Calculated properties

| compound | system | functional | remark | length of the F–Hf bond [angstrom] |
|---|---|---|---|---|
| fluorinated (-111) face of monoclinic-phase HfO2 carrying 18.3 fluorine atoms per square nanometer | surface F atom (bonded to Hf; 0.5 Å below the adsorbate-free surface's top heavy atom) beside reacted AlHMe2 (split into CH3Al (on F) and CH4 (with no bond to the surface)), coverage 0.76 per nm² | r2SCAN+rVV10 | the surface is metastable, as it has a lower form; other products may be lower | 1.92 |